First-principles data

## Ta2MgS6 (C2/m)
MACE-MPA-0 (machine-learned potential) results
frequency of the lowest Γ-point optical mode (negative values denote imaginary frequencies): -29.41 cm⁻¹

## L12 TiPd3 (Pm-3m)
r2SCAN meta-GGA results
frequency of the lowest Γ-point optical mode (negative values denote imaginary frequencies): 138.1 cm⁻¹
electron-phonon coupling parameter: 0.081
electron mean free path λ (300 K): 39.00 nm